First-principles data

When ordered Hg<sub>0.25</sub>Cd<sub>0.75</sub>O [Pmn2<sub>1</sub>, no. 31] is calculated with DFT-r2SCAN, the first-step weight loss due to O<sub>2</sub> release is 2.7 %.
We ran r2SCAN+U on V<sub>2</sub>Si<sub>4</sub>O<sub>11</sub> [P-1, no. 2] and found that its first-step weight loss due to O<sub>2</sub> release is 4.1 %.
We ran DFT-r2SCAN on PtGaO<sub>4</sub> [I4<sub>1</sub>md, no. 109] and found that its first-step weight loss due to O<sub>2</sub> release is 2.4 %.
We ran DFT-r2SCAN on Nd<sub>2</sub>CuSnO<sub>6</sub> [P2<sub>1</sub>/m, no. 11] and found that its first-step weight loss due to O<sub>2</sub> release is 1.4 %.